r2SCAN+rVV10 predicts that β-SnS has a density of 5.23 g/cm³, an energy above competing phases of 22 meV/atom and a cohesive energy of 3.74 eV/atom. In experiments on SnS (Pnma), the cohesive energy is 682 kJ/mol, or 3.53 eV per atom (heats of formation). In experiments on SnS (orthorhombic, Pnma), the density is 5.22 g/cm³ (298 K). r²SCAN gives Ba2Fe6O11 (Pnnm, no. 58) a density of 4.94 g/cm³, an energy above competing phases of 16 meV/atom and a cohesive energy of 5.37 eV/atom. r²SCAN gives Na2Mg2O3 (P21/c, no. 14) a density of 2.63 g/cm³, an energy above competing phases of 45 meV/atom and a cohesive energy of 4.25 eV/atom. r²SCAN gives UPd2Si2 (I4/mmm, no. 139) a density of 9.79 g/cm³, an energy above competing phases of -61 meV/atom, a cohesive energy of 5.34 eV/atom and a states at Fermi level of 0.66 per eV per atom. r²SCAN predicts that CaMg2P2 (P-3m1, no. 164) has a density of 2.32 g/cm³, an energy above competing phases of -109 meV/atom and a cohesive energy of 3.60 eV/atom. r²SCAN predicts that PdCr2O6 (Pnnm, no. 58) has a density of 5.52 g/cm³, an energy above competing phases of 68 meV/atom and a cohesive energy of 4.68 eV/atom. r²SCAN predicts that Na2MnO2 (C2/c) has a density of 3.37 g/cm³, an energy above competing phases of 68 meV/atom and a cohesive energy of 3.85 eV/atom. r²SCAN gives MgCo2Ge2 (I4/mmm, no. 139) a density of 6.49 g/cm³, a cohesive energy of 3.87 eV/atom and a states at Fermi level of 0.378 per eV per atom. r²SCAN predicts that YZr2Sn (Cmcm, no. 63) has a density of 6.65 g/cm³, an energy above competing phases of 205 meV/atom, a cohesive energy of 5.03 eV/atom and a states at Fermi level of 1.09 per eV per atom. r²SCAN predicts that Ca2Ni9Ga (Cmmm, no. 65) has a density of 6.88 g/cm³, an energy above competing phases of 7 meV/atom, a cohesive energy of 4.25 eV/atom and a states at Fermi level of 0.73 per eV per atom. r²SCAN predicts that TiCdAl2 (P4/mmm, no. 123) has a density of 5.30 g/cm³, an energy above competing phases of 102 meV/atom, a cohesive energy of 3.49 eV/atom and a states at Fermi level of 0.33 per eV per atom. r²SCAN predicts that BaCdO2 (Pnma, no. 62) has a density of 6.91 g/cm³, an energy above competing phases of -22 meV/atom and a cohesive energy of 4.25 eV/atom. PBEsol gives Zr5NiSb3 (P63/mcm, no. 193) a density of 8.11 g/cm³, an energy above competing phases of -42 meV/atom and a states at Fermi level of 0.71 per eV per atom. r²SCAN predicts that NiRh3 (I4/mmm, no. 139) has a density of 11.67 g/cm³, an energy above competing phases of 17 meV/atom, a cohesive energy of 5.21 eV/atom and a states at Fermi level of 1.05 per eV per atom. r²SCAN predicts that Rb2CrO4 (Pnma, no. 62) has a density of 3.68 g/cm³, an energy above competing phases of -193 meV/atom and a cohesive energy of 4.48 eV/atom. As measured, it has a density of 3.518 g/cm³ (orthorhombic). r²SCAN predicts that AgHg2GaSe4 (I-42m, no. 121) has a density of 6.84 g/cm³, an energy above competing phases of 6 meV/atom, a cohesive energy of 2.49 eV/atom and a states at Fermi level of 0.00 per eV per atom. r2SCAN+rVV10 predicts that Ca2SnO4 (Pbam, no. 55) has a density of 4.84 g/cm³, an energy above competing phases of -24 meV/atom and a cohesive energy of 5.56 eV/atom. rev-vdW-DF2 predicts that ordered Ga1.75Al0.25Se5 (Cm, no. 8) has a density of 4.98 g/cm³ and an energy above competing phases of 20 meV/atom. r²SCAN gives EuInN (Cmcm) a density of 8.15 g/cm³, an energy above competing phases of 23 meV/atom, a cohesive energy of 3.88 eV/atom and a states at Fermi level of 0.22 per eV per atom. r2SCAN+rVV10 gives Hf2ZrO (Cc, no. 9) a density of 11.16 g/cm³, an energy above competing phases of 5 meV/atom, a cohesive energy of 7.07 eV/atom and a states at Fermi level of 0.27 per eV per atom. r2SCAN+rVV10 predicts that CuInGeSe4 (I-4, no. 82) has a density of 5.35 g/cm³, an energy above competing phases of -4 meV/atom and a cohesive energy of 3.54 eV/atom. r²SCAN gives ordered InAs0.25P0.75 (P-43m, no. 215) a density of 4.93 g/cm³, an energy above competing phases of 4 meV/atom and a cohesive energy of 3.20 eV/atom. r²SCAN gives Ti4C3P (R-3m, no. 166) a density of 4.72 g/cm³, an energy above competing phases of 40 meV/atom, a cohesive energy of 6.64 eV/atom and a states at Fermi level of 0.22 per eV per atom. r²SCAN gives Pr2Al3Si (Pmm2, no. 25) a density of 4.63 g/cm³, an energy above competing phases of 10 meV/atom and a states at Fermi level of 0.35 per eV per atom. r²SCAN predicts that ordered Cd0.8Zn0.2S (Cmc21, no. 36) has a density of 4.66 g/cm³, an energy above competing phases of 5 meV/atom and a cohesive energy of 2.89 eV/atom. r²SCAN predicts that Ti2CrB6 (P6/mmm, no. 191) has a density of 4.73 g/cm³, an energy above competing phases of 12 meV/atom, a cohesive energy of 6.40 eV/atom and a states at Fermi level of 0.18 per eV per atom. r²SCAN gives Nb2Cr2C3 (R-3m, no. 166) a density of 6.86 g/cm³, an energy above competing phases of 41 meV/atom, a cohesive energy of 6.43 eV/atom and a states at Fermi level of 0.27 per eV per atom. r2SCAN+rVV10 predicts that YCuZnAs2 (P3m1, no. 156) has a density of 6.35 g/cm³, an energy above competing phases of 7 meV/atom and a cohesive energy of 4.07 eV/atom. r2SCAN+rVV10 gives Ga3Ir(NO2)4(NO3)16 (P1, no. 1) a density of 2.70 g/cm³, an energy above competing phases of 29 meV/atom and a cohesive energy of 3.80 eV/atom. r²SCAN predicts that NdCuO2 (R-3m, no. 166) has a density of 5.78 g/cm³ and an energy above competing phases of 38 meV/atom. r²SCAN gives Y5CuS4 (C2/m, no. 12) a density of 4.89 g/cm³, an energy above competing phases of 18 meV/atom, a cohesive energy of 5.49 eV/atom and a states at Fermi level of 0.43 per eV per atom. r²SCAN predicts that scheelite-type PbWO4 (I41/a) has a density of 8.36 g/cm³, an energy above competing phases of -66 meV/atom and a cohesive energy of 5.78 eV/atom. Experimentally, PbWO4 (I41/a) has a density of 8.23 g/cm³ (scheelite, single crystal, X-ray density, X-ray diffraction).